Q: What does RPBE give for Mo at the Σ5 (310)[001] symmetric tilt grain boundary of Rh (fcc) (1.09 at/nm² of solute) (remark: the same calculation in r2SCAN missed its lab check)?
A: The energy change on moving the solute from its most stable bulk Rh site to the most stable segregation site (negative if bound) is -0.19 eV.